Computed values

compound & space group & functional & result \\
\hline
LaScNi$_4$In$_2$ & P$\bar{6}$m2 & PET-OMat-S (machine-learned potential) & compression modulus 89 GPa \\
In4PNSb2 & Amm2 & HSE06 & calculated energy gap 0.00 eV \\
ZrRhCo$_4$ & F$\bar{4}$3m & HSE06 & ΔE$_f$ -0.33 eV per atom \\
Zr$_4$S$_7$Te & R3m & r2SCAN & ΔE$_f$ -1.71 eV per atom \\